DFT results

HSE run on trigonal NdAlSi2 (P-3m1) finished: net magnetization = 0.78 μB/atom
AM05 run on hexagonal ZrMnGe (P-62m), spins 120° order finished: net magnetization = 0.00 μB/atom
mBEEF run on CoPd (Pm-3m), on the lattice of CoNi finished: net magnetization = 1.15 μB/atom; vs measured: unstrained CoPd (phase not stated): saturation moment per atom = 1.16 μB
HSE run on KDyO2 (R-3m) finished: net magnetization = 1.25 μB/atom
LDA run on trigonal YFeI (P-3m1) finished: net magnetization = 0.35 μB/atom
HSEsol run on orthorhombic Ni3Cu (Pmm2) finished: net magnetization = 0.53 μB/atom
r²SCAN run on trigonal TiWAl10 (P312), +0.5% biaxial strain in the (0001) plane (remark: doubtful) finished: net magnetization = 0.10 μB/atom
HSE run on hcp Co (P63/mmc), -2.4% uniaxial strain along [1-100], other dimensions held finished: net magnetization = 1.85 μB/atom; vs measured: unstrained Co (P63/mmc): saturation moment per atom = 1.72 μB (extrapolated to 0 K)
HSE run on FeRhPd2 (P4/mmm) finished: net magnetization = 1.32 μB/atom
BEEF-vdW run on monoclinic TiV2SnS8 (P2/m) (remark: doubtful: it relaxed to a cell whose proportions differ from the given one's by over 8%) finished: net magnetization = 0.15 μB/atom
HISS run on Hf5Mn4Fe (P4/mmm) (remark: doubtful: it relaxed to a cell whose proportions differ from the given one's by over 8%) finished: net magnetization = 0.97 μB/atom
GGA-PBEsol run on monoclinic ScMnCl5 (C2/c) finished: net magnetization = 0.71 μB/atom